First-principles data

Compound	Space group	Case	Theory	Remark	Result
cubic ZnTe	-	substitutional Ge on the Zn site	r2SCAN+rVV10 with HSE06 band edges	-	ZPL position for electron capture by a center of charge +1 1.46 eV; reorganisation energy λ for electron capture by a centre of charge +1 0.26 eV; average phonon energy ⟨ħω⟩ for electron trapping at a defect of charge +1 18 meV; lower bound on the Huang–Rhys factor S for electron capture in charge state +1 14.7; configuration-coordinate crossing-point barrier for electron capture by the +1 charge state 1.40 eV; emission linewidth at 300 K for electron capture by the +1 charge state 0.28 eV
alpha-AlF3	R-3c	Cr on Al's site	r2SCAN with HSE06 band edges	this method missed its lab check on levels	ZPL position for electron capture by a center of charge +1 7.87 eV; reorganisation energy λ for electron capture by a centre of charge +1 1.44 eV; average phonon energy ⟨ħω⟩ for electron trapping at a defect of charge +1 85 meV; lower bound on the Huang–Rhys factor S for electron capture in charge state +1 17.0; configuration-coordinate crossing-point barrier for electron capture by the +1 charge state 7.19 eV; emission linewidth at 300 K for electron capture by the +1 charge state 0.85 eV
4H-SiC	#186	substitutional Sc on the Si site, at the 2a Wyckoff position with 4 C nearest neighbours, average distance 1.88 Å	r2SCAN with HSE06 band edges + a polaron self-interaction correction	this method missed its lab check on levels	ZPL position for electron capture by a center of charge 0 2.54 eV; reorganisation energy λ for electron capture by a centre of charge 0 0.33 eV; average phonon energy ⟨ħω⟩ for electron trapping at a defect of charge 0 78 meV; lower bound on the Huang–Rhys factor S for electron capture in charge state 0 4.2; configuration-coordinate crossing-point barrier for electron capture by the 0 charge state 3.73 eV; emission linewidth at 300 K for electron capture by the 0 charge state 0.40 eV
MgAl2O4 spinel	Fd-3m	B on Al's site	DD-RSH-CAM	-	ZPL position for electron capture by a center of charge +1 6.47 eV; reorganisation energy λ for electron capture by a centre of charge +1 1.61 eV; average phonon energy ⟨ħω⟩ for electron trapping at a defect of charge +1 76 meV; lower bound on the Huang–Rhys factor S for electron capture in charge state +1 21.2; configuration-coordinate crossing-point barrier for electron capture by the +1 charge state 3.67 eV; luminescence band maximum for radiative capture of an electron by the defect with charge +1 4.86 eV
B4 ZnO	-	substitutional P on the O site	HSE06	not checked against measurements	zero-phonon energy for hole capture at a centre of charge -1 1.74 eV; structural relaxation energy after a defect of charge -1 captures a hole 0.59 eV; mean phonon energy ħω for hole capture at q = -1 53 meV; lower bound on the electron–phonon coupling strength (Huang–Rhys S) for hole capture at defect charge -1 11.1; classical activation energy for non-radiative capture of a hole by the defect with charge -1 0.57 eV; emission peak energy for radiative hole capture in charge state -1 1.15 eV
Y₃Al₅O₁₂ garnet	-	substitutional Hf on the Y site	HSE06	this method missed its lab check on levels	zero-phonon energy for hole capture at a centre of charge 0 5.48 eV; structural relaxation energy after a defect of charge 0 captures a hole 0.99 eV; mean phonon energy ħω for hole capture at q = 0 72 meV; lower bound on the electron–phonon coupling strength (Huang–Rhys S) for hole capture at defect charge 0 13.7; classical activation energy for non-radiative capture of a hole by the defect with charge 0 5.06 eV; emission peak energy for radiative hole capture in charge state 0 4.48 eV
zinc-blende GeSi	-	substitutional Ir on the Si site	r2SCAN with HSE06 band edges	-	ZPL position for electron capture by a center of charge +1 0.63 eV
beta-Si₃N₄	#176	substitutional Ag on the Si site	DD-RSH-CAM	-	zero-phonon energy for hole capture at a centre of charge -3 3.76 eV; structural relaxation energy after a defect of charge -3 captures a hole 0.75 eV; mean phonon energy ħω for hole capture at q = -3 93 meV; lower bound on the electron–phonon coupling strength (Huang–Rhys S) for hole capture at defect charge -3 8.1; classical activation energy for non-radiative capture of a hole by the defect with charge -3 3.01 eV; emission peak energy for radiative hole capture in charge state -3 3.01 eV
gamma-InSe	#160	P interstitial	DD-RSH-CAM	a lower state may be missing; this method missed its lab check on levels	zero-phonon energy for hole capture at a centre of charge -1 0.82 eV
zircon-type ZrSiO₄	-	substitutional Gd on the Si site	HSE06	a charge may not be stable; not checked against measurements	ZPL position for electron capture by a center of charge 0 4.66 eV; reorganisation energy λ for electron capture by a centre of charge 0 1.64 eV; average phonon energy ⟨ħω⟩ for electron trapping at a defect of charge 0 87 meV; configuration-coordinate crossing-point barrier for electron capture by the 0 charge state 1.39 eV; luminescence band maximum for radiative capture of an electron by the defect with charge 0 3.02 eV; emission linewidth at 300 K for electron capture by the 0 charge state 0.92 eV
2H-MoSe₂	#194	P interstitial	DD-RSH-CAM	a lower state may be missing; this method missed its lab check on levels	ZPL position for electron capture by a center of charge 0 1.01 eV; reorganisation energy λ for electron capture by a centre of charge 0 0.09 eV; average phonon energy ⟨ħω⟩ for electron trapping at a defect of charge 0 29 meV; lower bound on the Huang–Rhys factor S for electron capture in charge state 0 3.0; configuration-coordinate crossing-point barrier for electron capture by the 0 charge state 2.51 eV; luminescence band maximum for radiative capture of an electron by the defect with charge 0 0.93 eV
2H-WSe2	P63/mmc	Ce on W's site	HSE06	not checked against measurements	ZPL position for electron capture by a center of charge -1 0.78 eV; reorganisation energy λ for electron capture by a centre of charge -1 0.06 eV; luminescence band maximum for radiative capture of an electron by the defect with charge -1 0.71 eV; emission linewidth at 300 K for electron capture by the -1 charge state 0.13 eV
h-BN	P63/mmc	interstitial P	DD-RSH-CAM	a lower state may be missing; this method missed its lab check on levels	zero-phonon energy for hole capture at a centre of charge -1 3.54 eV; structural relaxation energy after a defect of charge -1 captures a hole 0.80 eV; mean phonon energy ħω for hole capture at q = -1 101 meV; lower bound on the electron–phonon coupling strength (Huang–Rhys S) for hole capture at defect charge -1 7.9; classical activation energy for non-radiative capture of a hole by the defect with charge -1 2.35 eV; emission peak energy for radiative hole capture in charge state -1 2.74 eV
2H-MoS2	P63/mmc	K on Mo's site	r2SCAN+rVV10 with HSE06 band edges	not converged with the cell's size; a lower state may be missing	ZPL position for electron capture by a center of charge -1 0.77 eV; reorganisation energy λ for electron capture by a centre of charge -1 0.16 eV; average phonon energy ⟨ħω⟩ for electron trapping at a defect of charge -1 20 meV; lower bound on the Huang–Rhys factor S for electron capture in charge state -1 7.8; configuration-coordinate crossing-point barrier for electron capture by the -1 charge state 0.59 eV; emission linewidth at 300 K for electron capture by the -1 charge state 0.22 eV
sinoite (Si₂ON₂)	-	W interstitial	DD-RSH-CAM	a lower state may be missing; this method missed its lab check on levels	zero-phonon energy for hole capture at a centre of charge +1 4.25 eV; structural relaxation energy after a defect of charge +1 captures a hole 2.04 eV; mean phonon energy ħω for hole capture at q = +1 54 meV; lower bound on the electron–phonon coupling strength (Huang–Rhys S) for hole capture at defect charge +1 38.1; classical activation energy for non-radiative capture of a hole by the defect with charge +1 0.60 eV; emission peak energy for radiative hole capture in charge state +1 2.21 eV
wurtzite AlN	P63mc	interstitial Mo	r2SCAN with HSE06 band edges	a lower state may be missing; an unsure finite-size correction	zero-phonon energy for hole capture at a centre of charge +1 2.81 eV; structural relaxation energy after a defect of charge +1 captures a hole 0.98 eV; mean phonon energy ħω for hole capture at q = +1 65 meV; classical activation energy for non-radiative capture of a hole by the defect with charge +1 0.86 eV; emission FWHM at 300 K for hole capture in charge state +1 0.64 eV
corundum-type Ga₂O₃	-	substitutional Al on the Ga site	r2SCAN with HSE06 band edges + a polaron self-interaction correction	-	ZPL position for electron capture by a center of charge +1 3.89 eV; reorganisation energy λ for electron capture by a centre of charge +1 1.35 eV; average phonon energy ⟨ħω⟩ for electron trapping at a defect of charge +1 56 meV; lower bound on the Huang–Rhys factor S for electron capture in charge state +1 24.1; configuration-coordinate crossing-point barrier for electron capture by the +1 charge state 1.20 eV; emission linewidth at 300 K for electron capture by the +1 charge state 0.72 eV
wurtzite GaN	P63mc	Na on Ga's site	DD-RSH-CAM	-	ZPL position for electron capture by a center of charge -1 2.00 eV; reorganisation energy λ for electron capture by a centre of charge -1 0.61 eV; average phonon energy ⟨ħω⟩ for electron trapping at a defect of charge -1 57 meV; lower bound on the Huang–Rhys factor S for electron capture in charge state -1 10.7; configuration-coordinate crossing-point barrier for electron capture by the -1 charge state 0.78 eV; luminescence band maximum for radiative capture of an electron by the defect with charge -1 1.38 eV
InAl₇N₈	#8	substitutional Au on the Al site, ordered alloy, Wyckoff position 4b, coordinated by 4 N at an average distance of 1.90 Å	HSE06	-	zero-phonon energy for hole capture at a centre of charge -2 2.68 eV; structural relaxation energy after a defect of charge -2 captures a hole 0.57 eV; mean phonon energy ħω for hole capture at q = -2 60 meV; lower bound on the electron–phonon coupling strength (Huang–Rhys S) for hole capture at defect charge -2 9.4; classical activation energy for non-radiative capture of a hole by the defect with charge -2 1.96 eV; emission peak energy for radiative hole capture in charge state -2 2.11 eV
polar orthorhombic ZrO₂	-	Ru interstitial	DD-RSH-CAM	a lower state may be missing; this method missed its lab check on levels	ZPL position for electron capture by a center of charge +3 4.01 eV; reorganisation energy λ for electron capture by a centre of charge +3 0.93 eV; average phonon energy ⟨ħω⟩ for electron trapping at a defect of charge +3 75 meV; lower bound on the Huang–Rhys factor S for electron capture in charge state +3 12.4; configuration-coordinate crossing-point barrier for electron capture by the +3 charge state 2.57 eV; luminescence band maximum for radiative capture of an electron by the defect with charge +3 3.09 eV
ζ-Nb₂O₅	-	substitutional Cr on the Nb site	DD-RSH-CAM	this method missed its lab check on levels	ZPL position for electron capture by a center of charge -1 2.61 eV; reorganisation energy λ for electron capture by a centre of charge -1 1.87 eV; average phonon energy ⟨ħω⟩ for electron trapping at a defect of charge -1 47 meV; lower bound on the Huang–Rhys factor S for electron capture in charge state -1 40.2; configuration-coordinate crossing-point barrier for electron capture by the -1 charge state 0.07 eV
In₃AlAs₄	#215	Ti interstitial, alloy with ordered site occupancies	r2SCAN+rVV10 with HSE06 band edges	a lower state may be missing; a charge may not be stable	ZPL position for electron capture by a center of charge +3 0.54 eV; reorganisation energy λ for electron capture by a centre of charge +3 0.12 eV; average phonon energy ⟨ħω⟩ for electron trapping at a defect of charge +3 24 meV; lower bound on the Huang–Rhys factor S for electron capture in charge state +3 4.9; configuration-coordinate crossing-point barrier for electron capture by the +3 charge state 0.37 eV; emission linewidth at 300 K for electron capture by the +3 charge state 0.19 eV
rutile TiO₂	-	substitutional Sb on the Ti site	HSE06	this method missed its lab check on levels	zero-phonon energy for hole capture at a centre of charge 0 3.16 eV; structural relaxation energy after a defect of charge 0 captures a hole 0.85 eV; mean phonon energy ħω for hole capture at q = 0 79 meV; lower bound on the electron–phonon coupling strength (Huang–Rhys S) for hole capture at defect charge 0 10.9; classical activation energy for non-radiative capture of a hole by the defect with charge 0 1.56 eV; emission peak energy for radiative hole capture in charge state 0 2.31 eV
cubic Y₂O₃	-	substitutional Li on the Y site, at the 8a Wyckoff position with 6 O nearest neighbours, average distance 2.28 Å	r2SCAN with HSE06 band edges + a polaron self-interaction correction	-	ZPL position for electron capture by a center of charge -1 4.03 eV; reorganisation energy λ for electron capture by a centre of charge -1 1.19 eV; average phonon energy ⟨ħω⟩ for electron trapping at a defect of charge -1 50 meV; lower bound on the Huang–Rhys factor S for electron capture in charge state -1 24.0; configuration-coordinate crossing-point barrier for electron capture by the -1 charge state 1.70 eV; emission linewidth at 300 K for electron capture by the -1 charge state 0.66 eV
YAl3N4	Cm	C on N's site, an ordered alloy, on the 2a site with 2 Al + 2 Y neighbours at a mean 1.99 Å	HSE06	not checked against measurements	zero-phonon energy for hole capture at a centre of charge -1 2.12 eV; structural relaxation energy after a defect of charge -1 captures a hole 0.57 eV; mean phonon energy ħω for hole capture at q = -1 70 meV; lower bound on the electron–phonon coupling strength (Huang–Rhys S) for hole capture at defect charge -1 8.1; classical activation energy for non-radiative capture of a hole by the defect with charge -1 1.06 eV; emission peak energy for radiative hole capture in charge state -1 1.55 eV
HfZrO₄	#65	substitutional Ta on the Hf site	r2SCAN with HSE06 band edges	this method missed its lab check on levels	zero-phonon energy for hole capture at a centre of charge 0 4.44 eV; structural relaxation energy after a defect of charge 0 captures a hole 1.08 eV; mean phonon energy ħω for hole capture at q = 0 80 meV; lower bound on the electron–phonon coupling strength (Huang–Rhys S) for hole capture at defect charge 0 13.5; classical activation energy for non-radiative capture of a hole by the defect with charge 0 2.62 eV; emission FWHM at 300 K for hole capture in charge state 0 0.72 eV
Ta3N5	Cmcm	interstitial Ru	HSE06	a lower state may be missing; this method missed its lab check on levels	zero-phonon energy for hole capture at a centre of charge +1 1.30 eV; structural relaxation energy after a defect of charge +1 captures a hole 0.95 eV
2H-WS₂	-	substitutional C on the W site	DD-RSH-CAM	-	ZPL position for electron capture by a center of charge 0 1.01 eV; reorganisation energy λ for electron capture by a centre of charge 0 0.06 eV; luminescence band maximum for radiative capture of an electron by the defect with charge 0 0.95 eV; emission linewidth at 300 K for electron capture by the 0 charge state 0.13 eV
Al₇BN₈	#8	substitutional Mg on the B site, alloy with ordered site occupancies	HSE06	not checked against measurements	ZPL position for electron capture by a center of charge 0 4.68 eV; reorganisation energy λ for electron capture by a centre of charge 0 0.70 eV; average phonon energy ⟨ħω⟩ for electron trapping at a defect of charge 0 78 meV; lower bound on the Huang–Rhys factor S for electron capture in charge state 0 8.9; configuration-coordinate crossing-point barrier for electron capture by the 0 charge state 5.69 eV; luminescence band maximum for radiative capture of an electron by the defect with charge 0 3.99 eV
GaAl₇N₈	#8	Mo interstitial, alloy with ordered site occupancies	r2SCAN with HSE06 band edges	a lower state may be missing; an unsure finite-size correction	zero-phonon energy for hole capture at a centre of charge +1 2.75 eV; structural relaxation energy after a defect of charge +1 captures a hole 0.64 eV; mean phonon energy ħω for hole capture at q = +1 85 meV; lower bound on the electron–phonon coupling strength (Huang–Rhys S) for hole capture at defect charge +1 7.5; classical activation energy for non-radiative capture of a hole by the defect with charge +1 1.75 eV; emission FWHM at 300 K for hole capture in charge state +1 0.57 eV
zinc-blende GaP	#216	Co interstitial	DD-RSH-CAM	a lower state may be missing; this method missed its lab check on levels	ZPL position for electron capture by a center of charge +2 1.81 eV; reorganisation energy λ for electron capture by a centre of charge +2 0.31 eV; luminescence band maximum for radiative capture of an electron by the defect with charge +2 1.50 eV; emission linewidth at 300 K for electron capture by the +2 charge state 0.30 eV
trigonal LiNbO₃	-	substitutional H on the O site	HSE06	this method missed its lab check on levels	zero-phonon energy for hole capture at a centre of charge 0 4.38 eV; structural relaxation energy after a defect of charge 0 captures a hole 1.09 eV; mean phonon energy ħω for hole capture at q = 0 88 meV; lower bound on the electron–phonon coupling strength (Huang–Rhys S) for hole capture at defect charge 0 12.3; classical activation energy for non-radiative capture of a hole by the defect with charge 0 2.49 eV; emission peak energy for radiative hole capture in charge state 0 3.29 eV